Computed values

Si vacancy plus 4 H near the interface of SiO2 on Si0.75Ge0.25(110) pseudomorphic to Si, distance from interface 1 into the Si0.75Ge0.25: 2.9 Å by r²SCAN (remark: one site in one model; this method missed its lab check) => Ge-H bond length (charge state 0) 1.520 Å, harmonic Ge-H stretch wavenumber (charge state 0) 2165 cm-1, anharmonic Ge-H stretch wavenumber (charge state 0) 2095 cm-1, harmonic Ge-D stretch wavenumber (charge state 0) 1542 cm-1, anharmonic Ge-D stretch wavenumber (charge state 0) 1506 cm-1